Calculated properties

Au2AgCa [#123]; r2SCAN; highest NQR line (Au) 45.8 MHz
GaZn2La5 [#140]; r2SCAN; highest NQR line (Ga) 6.49 MHz